With r2SCAN, we obtain for Pd2Cu2Ni3Mo (Pmm2, #25) (1 + 1 superlattice) a mean nearest-neighbour (NN) distance of palladium for a coordination number of 12 of 2.629 Å.

With r2SCAN, we obtain for Cu4Pt3Pd3 (P2/m, #10) (1 + 1 superlattice) a mean nearest-neighbour (NN) distance of palladium for a coordination number of 12 of 2.735 Å and a mean nearest-neighbour (NN) distance of platinum for a coordination number of 12 of 2.735 Å.